DFT results

Task: estimate the DFT (LDA) result for P$_\text{As}$ (next to 1 Ga and 3 In) in In$_{2}$GaAlAs$_{4}$ (Pm) (1/16 substitution) (remark: doubtful: it includes the strain energy of another functional's geometry).
Answer: substitution energy -0.14 eV

Q: What does TM give for Sn substituting for Nb in SrAlNbO5 (C2/c) (1 in 4) (remark: doubtful: it includes the strain energy of another functional's geometry)?
A: The substitution energy is 5.59 eV.

Q: What does DFT (LDA) give for Hg substituting for In in LaNi2In (Pmma) (1 in 8) (remark: doubtful: it includes the strain energy of another functional's geometry)?
A: The substitution energy is 0.00 eV.

Q: What does DFT-PBEsol give for Al substituting for Pb in La2Pd2Pb (P4/mbm) (1 in 6)?
A: The substitution energy is 0.40 eV.

Task: estimate the hybrid DFT (HSE06) result for Au$_\text{Ag}$ in ScAg$_{2}$In (Fm$\bar{3}$m) (1/16 substitution).
Answer: substitution energy -0.73 eV

Q: What does DFT (LDA) give for S$_\text{As}$ (site 2 of 2) in In$_{4}$P$_{2}$AsSb (Cm) (1/4 substitution) (remark: doubtful: it includes the strain energy of another functional's geometry)?
A: The substitution energy is -0.29 eV.

Q: What does DFT (LDA) give for Pd$_\text{Cu}$ in TiCu$_{2}$Al (Fm$\bar{3}$m) (1/16 substitution) (remark: doubtful: it includes the strain energy of another functional's geometry)?
A: The substitution energy is -1.10 eV.

Task: estimate the DFT (r2SCAN) result for Br$_\text{S}$ (site 3 of 3) in hexagonal Ga$_{2}$S$_{3}$ (1/18 substitution).
Answer: substitution energy 1.26 eV

Task: estimate the TM result for P$_\text{Te}$ in tetragonal InTe (1/16 substitution) (remark: doubtful: it includes the strain energy of another functional's geometry).
Answer: substitution energy 0.99 eV

Task: estimate the hybrid DFT (HSE06) result for Sc$_\text{Ti}$ in TiAg$_{4}$ (C2/m) (1/6 substitution).
Answer: substitution energy -1.68 eV

Q: What does SevenNet-l3i5 (machine-learned potential) give for Au$_\text{Pd}$ (next to 3 Ge and 9 Pd) in Pd$_{25}$Ge$_{9}$ (P$\bar{3}$) (1/25 substitution)?
A: The substitution energy is 0.35 eV.

Task: estimate the DFT (r2SCAN) result for Cd$_\text{Mn}$ in V$_{3}$CrMn (C2/c) (1/6 substitution).
Answer: substitution energy 2.33 eV